First-principles data

PBE0-D3(BJ) run on gas-phase reaction P(SiMe3)Cl2 → PCl2 + SiMe3 finished: P-Si distance to the leaving ligand in the reactant = 2.297 Å, total Wiberg-Mayer bond order to the leaving ligand = 0.87, relaxed force constant of the bond that breaks = 164 N/m, Bader charge on the leaving ligand in the reactant = 0.66 e, electronic dissociation energy to unrelaxed fragments = 283 kJ/mol